Calculated properties

formula, symmetry, method, remark, highest Γ-point phonon frequency [cm-1]
Ba4La2AlInO2, I4/mmm, HISS, without LO-TO splitting, 326
potassium calcium iridium hydride (KCaIrH6), F-43m, r2SCAN, without LO-TO splitting, 2053
rubidium potassium magnesium antimonide (RbKMg2Sb2), P4mm, PBEsol, without LO-TO splitting, 263
Hf5Pd intermetallic, P4/mmm, r2SCAN, without LO-TO splitting, 145